Computed values

crystal; space group; case; method; volume [Å³/atom]
rhombohedral ordered NaTa₀.₅Nb₀.₅O₃; R3̄; -; PET-MAD-S 1.6 (machine-learned potential); 11.8
orthorhombic O₄TaV; Cmmm; -; LDA; 10.6
monoclinic Ba₈Bi₄FN; C2/m; +0.5% uniaxial strain along [001]; LDA; 36.2
PbZnO2; P4mm; -; rev-vdW-DF2; 16.4